| compound | symmetry | system | method | remark | result |
|---|---|---|---|---|---|
| amorphous In-Zn oxide (In:Zn = 1:3) | - | O atom (bonded to 1 In and 3 Zn; to 2 In and 2 Zn without the defect; 2.03 Å from the defect) at an O vacancy with one H 3.5 Å away (charge -1; as H on metal; the missing O was bonded to 1 In and 3 Zn; the metals nearest to the vacant site are Zn at 1.5 Å, Zn at 2.0 Å, Zn at 2.1 Å, In at 2.1 Å and In at 3.5 Å) | HSE06 on r2SCAN geometries | such values missed their lab check; a learned potential made the glass; it may ionize in a larger cell; metals trap two of the electrons, and in HSE06 such forms are almost never as stable as charge +1 | quadrupole coupling C_Q of ¹⁷O -0.91 MHz |
| initially bare GaAs(110), after adsorbing 8.9 Cl per nm² | - | 1.35 nm² cell | r2SCAN+rVV10 | a rebuilt layer, which a real surface needn't reach | mean Bader charge after the modification (lifted surface Ga bonded to 2 Cl of the added atoms) 1.09 e |
| β-PbF2(111) surface | - | reaction Pb* + 2 F* + CO(g) → Pb vacancy + PbF2(CO)(g) at a top Pb atom (originally bonded to 7 F), A = 1.35 nm² per surface cell | HSE06-D3(BJ)//r2SCAN+rVV10 | not checked against measurements; the vacancy's form may be peculiar to r2SCAN+rVV10 | overall reaction energy per atom removed 3.01 eV |
| 4H-silicon carbide | P63mc | P atom occupying a Si lattice site neighboring a Ti atom occupying a Si lattice site (P(Si)–Ti(Si)), 4H polytype, charge 0, spin 1/2, on the quasi-cubic site of Si and the quasi-cubic site of Si, about C1 symmetry, nucleus: Ti with 4 C at 2.02 to 2.11 Å, part of the defect and with the most spin | DD-PBE0 on HSE06 geometries | transition-metal guests' couplings missed their lab check; the orbital term is left out, and may be large | axial ⁴⁷Ti hyperfine coupling b (A∥ = a + 2b) 11.2 MHz |
| HfO2 (amorphous, 6.7 surface OH per nm²) | - | surface O atom (bonded to 2 Hf, and to Zr of the adsorbate; 1.4 Å below the adsorbate-free surface's top heavy atom) beside the adsorbed product of the step O-H* + Zr(NMe2)4 → O-Zr(NMe2)3* + HNMe2, adsorption density 0.84 nm⁻² | r2SCAN+rVV10 | one small patch, and a learned potential made the glass; the product may have lower forms | shortest bond length O-Hf 2.06 Å; longest bond length O-Hf 2.07 Å; bond length O-Zr (to the adsorbate) 2.16 Å |
| clean β-Si3N4(0001) slab | - | surface N atom (bonded to 2 Si, and to Ta of the adsorbate; level with the adsorbate-free surface's top heavy atom) beside intact adsorbed Ta(NMe2)5, adsorption density 0.67 nm⁻² | r2SCAN ΔSCF on r2SCAN+rVV10 geometries | its lab check passed, but had no case like this; the surface is metastable, as it has a lower form; at best metastable, as a reacted form is lower | core-level N 1s binding energy (from the vacuum level of the adsorbate-free surface, calibrated to one measured line) 402.59 eV; core-level N 1s binding-energy shift (relative to the substrate's own line) -0.05 eV; initial-state part of the N 1s shift (relative to the substrate's own line) 0.49 eV; final-state (screening) part of the N 1s shift (relative to the substrate's own line) -0.54 eV |
| corundum (alumina) | - | Mg atom occupying an Al lattice site neighboring a N atom occupying an O lattice site (Mg(Al)–N(O)), charge +1, spin 1/2, about C1 symmetry, nucleus: O with 4 Al at 1.83 to 2.00 Å, 2.44 Å from the atom with the most spin | DD-PBE0 on HSE06 geometries | - | isotropic ¹⁷O hyperfine coupling a -7.45 MHz; axial ¹⁷O hyperfine coupling b (A∥ = a + 2b) -7.22 MHz; quadrupole coupling eQVzz/h of ¹⁷O 2.80 MHz; net spin on the atom (in its Voronoi cell) 0.038 electrons |
| clean β-Ga2O3(010) slab | - | Cl atom (bonded to 2 Ga of the surface) of reacted SiH2Cl2 (split into SiH2 (on O) and 2 × Cl (on Ga)), adsorption density 0.73 nm⁻² | r2SCAN on r2SCAN+rVV10 geometries | the surface is metastable, as it has a lower form; other products may be lower | Bader charge of Cl (ground state) -0.55 e; Bader charge of Cl (with the core hole, counting its charge) 0.08 e; adsorbate's gain of Bader electrons with the core hole (which overstates the charge transfer) 0.33 |
| zircon-type hafnium silicate | - | Ti atom occupying a Hf lattice site neighboring an O-site vacancy (Ti(Hf)–V(O)), charge -1, spin 1/2, about Cs symmetry, nucleus: Ti with 7 O at 2.11 to 2.27 Å, part of the defect and with the most spin | DFT-HSE06 | - | net spin on the atom (in its Voronoi cell) 0.951 electrons; net s spin on the atom (in its PAW sphere) 0.005 electrons; net p spin on the atom (in its PAW sphere) 0.006 electrons; net d spin on the atom (in its PAW sphere) 0.905 electrons |
| a-InGaZnO (In:Ga:Zn = 1:2:1) | - | O atom (bonded to 1 Ga and 2 Zn; 3.48 Å from the defect) at interstitial H (charge -1; as H on metal; nearest metals Zn at 1.6 Å, Ga at 1.8 Å, Ga at 2.6 Å, Ga at 3.2 Å and In at 3.2 Å) | DFT-r2SCAN | such values missed their lab check; a learned potential made the glass; usually not the lowest form at this charge; includes a lasting rearrangement of the glass | quadrupole coupling C_Q of ¹⁷O 4.39 MHz; field-gradient asymmetry η 0.70 |
| Si3H8 adsorbed on Si-terminated Mo3Si(110) precovered with 8.9 Cl per nm² | - | 1.35 nm² cell | r2SCAN+rVV10//rev-vdW-DF2 | the same calculation in rev-vdW-DF2 missed its lab check on clean surfaces; it may split as it lands; it binds differently on the clean surface | change in adsorption energy from the clean surface (positive if weaker) 1.80 eV |
| an O vacancy near the interface of Al2O3 on As-terminated GaAs(001) | - | 2.2 Å into the amorphous Al2O3 from interface 1, the upper As-terminated (001) face of GaAs against Al2O3, at a site bonded to 4 Al | HISS | one site in one model; shallow levels aren't counted; a nearby site is lower; a lower state of another sort isn't counted; includes a wider rearrangement of the stack; a lower structure may be missing | stable charge with the Fermi level at the VBM of GaAs 2 e; stable charge with the Fermi level at the CBM of GaAs 0.00 e |